First-principles data

We ran harmonic transition-state theory on optB88-vdW//rev-vdW-DF2 on the reaction MoCp(NO)* → Mo(NO)* + (Cp)* on Mo(110) (remark: the same calculation in rev-vdW-DF2 missed its lab check on barriers; a ligand is bound by another atom than usual; the path may rise further; only an estimate, as no saddle converged) and found that its log10 of the reverse rate coefficient in s⁻¹ per surface site at 300 °C, for unit coverages of the reacting species is 7.1.